[SevenNet-l3i5 (machine-learned potential)] TiNbMo6 (space group P4/mmm, tetragonal), W substitutional on Mo (W(Mo)) (site 2 of 3), 1 of 24 replaced: substitution energy E_sub = -0.1 eV